SnCl4 adsorbed on the bare (111) facet of Cu, coverage 1.14 per nm², reacted: split into SnCl2 (on Cu) and 2 × Cl (on Cu), 2 Sn-Cl bonds opened | vdW-DF2 | shortest bond from adsorbate Sn to surface Cu: 2.77 Å
the aqueous cleavage of the Si-O bond of SiF2-O in the ring SiF2O(SiH2O)3 (a cluster model of SiO2) by water, 3 further explicit waters, in pure water, associative path | ωB97M-V/SMD//B3LYP-D4 (remark: this method missed its lab check) | electronic energy of the reactant complex relative to the separated reactants: -34.3 kJ/mol | electronic energy of the first transition state relative to the separated reactants (Si-O forms): -23.8 kJ/mol | electronic energy of the first intermediate relative to the separated reactants (adduct): -37.9 kJ/mol | electronic energy of the second transition state relative to the separated reactants (H transfer): -32.1 kJ/mol | electronic energy of the second intermediate relative to the separated reactants (adduct): -44.5 kJ/mol | electronic energy of the third transition state relative to the separated reactants (Si-O breaks and H transfer): -6.4 kJ/mol
COOH on Mo(110) with 7.1 preadsorbed F atoms per nm², cell cross-section 1.12 nm^2 | optB88-vdW//rev-vdW-DF2 (remark: the same calculation in rev-vdW-DF2 missed its lab check on clean surfaces) | formation energy (against H2O(g), CH4(g) and H2(g)): 0.84 eV | change in adsorption energy from the clean surface (positive if weaker): 0.33 eV
a-In–Ga–Zn–O with cation ratio In:Ga:Zn = 3:1:2, O atom (neighbours Ga at 1.84 Å (which has 4 O), Ga at 1.87 Å (4 O), Ga at 2.04 Å (5 O); H at 2.11 Å; 2.11 Å from the defect) at interstitial H (charge -1; as H on metal; nearest metals In at 1.7 Å, Ga at 1.9 Å, Zn at 2.9 Å, Ga at 3.0 Å and Ga at 3.2 Å) | HSE06 ΔSCF on r2SCAN geometries (remark: not checked against measurements; a learned potential made the glass; usually not the lowest form at this charge; without the cell's charged background, about 0.2 eV higher per unit of positive charge) | core-level O 1s binding-energy shift (relative to its element's mean in the defect-free film): -0.08 eV
surface-hydroxylated m-HfO2(-111) (2.3 OH_t and 2.3 OH_br per nm²), N atom (in C9H24HfN3O3; bonded to 2 C and Hf) of the adsorbed product of the step O-Hf(NEtMe)3* + O3 → O-Hf(NEtMe)2(NMeCHMe-OOOH)* (earlier: Hf(NEtMe)4 binds at O-H and loses NEtMe as HNEtMe), adsorbate coverage of 0.76 per nm² | r2SCAN on r2SCAN+rVV10 geometries (remark: the product may have lower forms) | Bader charge of N (ground state): -1.29 e | Bader charge of N (with the core hole, counting its charge): -1.20 e | adsorbate's gain of Bader electrons with the core hole (which overstates the charge transfer): 0.20
electron-impact ion-pair formation of Lu⁺ and H⁻ from gas-phase LuH | ωB97M-V//ωB97X-D3(BJ) (remark: not checked against measurements) | thermochemical threshold energy at 0 K: 7.65 eV
MgO (Fm-3m), Mn on Mg's site, neutral, 5 unpaired electrons, 1e20 defects/cm³ | HSE06 (partly with r2SCAN force constants) + T-matrix and Boltzmann transport (remark: the same calculation in r2SCAN missed its lab check; leaves out scattering by the defect's spin or reorientation) | lattice thermal conductivity at 300 K (with only the defect's mass change): 48.0 W/(m K) | lattice thermal conductivity at 300 K (with only the defect's force-constant change): 53.1 W/(m K)
aqueous conversion of [Mn(C2H6O7P2)(H2O)4] (octahedral, sextet, ligand bound by 2 phosphoryl O, protonated at alcohol O and phosphoryl O ×2) to [Mn(C2H6O7P2)(H2O)5] (octahedral, sextet, ligand bound by 1 phosphoryl O, protonated at alcohol O and phosphoryl O ×2), balanced by liquid water; ligand, in any protonation state: 1-hydroxyethane-1,1-diphosphonate | PBE0-D3(BJ)/SMD//B3LYP-D4 with no outer waters (remark: not checked against measurements) | standard Gibbs energy change at 25 °C: 18.7 kJ/mol
elemental silicon-I, substitutional Pt atom (Pt_{Si}), charge +1, spin 1/2, about C3v symmetry, nucleus: Si with 4 Si at 2.35 to 2.37 Å, 7.79 Å from the atom with the most spin, mean of 3 alike | HSE06 hybrid DFT (remark: the isotropic part lacks core polarization) | isotropic ²⁹Si hyperfine coupling a: -9.27 MHz | axial ²⁹Si hyperfine coupling b (A∥ = a + 2b): -2.06 MHz
gas-phase reaction Ru(EtCp)2 → Ru(cyclo[C(CH2)CHCHCHCH])(EtCp) + CH3 | ωB97M-V//PBE0-D3(BJ) (remark: not checked against measurements) | reaction enthalpy at 298 K: 342.2 kJ/mol
AlN (wurtzite), Nd content 8.33% of cation sites, single-domain, fully relaxed Al44Nd4N48 supercell, one special quasi-random structure | r2SCAN+rVV10 (remark: not checked against measurements) | piezoelectric constant e33: 1.52 C/m² | piezoelectric constant e31: -0.60 C/m² | piezoelectric constant e15: -0.38 C/m² | piezoelectric constant e31,f of a clamped film: -1.10 C/m²
a-HfO2 on a-InGaZnO4, O vacancy (charge 0; 6.5 Å into the amorphous InGaZnO4 from the interface; nearest its centre are Ga at 1.6 Å, In at 1.9 Å and Zn at 2.2 Å) in a stack | PBEsol on HSE06 geometries (remark: atoms' shifts narrowly missed their lab check; one small model of the interface) | initial-state Ga 2p binding-energy shift caused by the defect (one atom 1.6 Å from the defect's centre): 0.28 eV | initial-state In 3d binding-energy shift caused by the defect (one atom 1.9 Å from the defect's centre): 0.47 eV | initial-state Zn 2p binding-energy shift caused by the defect (one atom 2.2 Å from the defect's centre): 0.78 eV | initial-state O 1s binding-energy shift caused by the defect (one atom 2.9 Å from the defect's centre, the lower in value of 2 sorts there): -0.09 eV | initial-state O 1s binding-energy shift caused by the defect (one atom 2.9 Å from the defect's centre, the higher in value of 2 sorts there): 0.36 eV | initial-state O 1s binding-energy shift caused by the defect (one atom 3.0 Å from the defect's centre, the lower in value of 2 sorts there): -0.06 eV